Computed values

Crystal	Case	Method	Remark	Principal ³¹P hyperfine value (smallest in size) [MHz]	Principal ³¹P hyperfine value (middle in size) [MHz]	Principal ³¹P hyperfine value (largest in size) [MHz]
GaP	Tc substituting for Ga, charge -1, spin 1/2, about C3v symmetry, nucleus: P with 1 Tc at 2.33 Å and 3 Ga at 2.34 Å, 2.33 Å from the atom with the most spin	HSE06	the isotropic part lacks core polarization	27.4	27.4	66.2